compound & symmetry & method & E_form [eV atom⁻¹] \\
\hline
Ca7Sb3O2 & I4/mmm & r2SCAN & -1.84 \\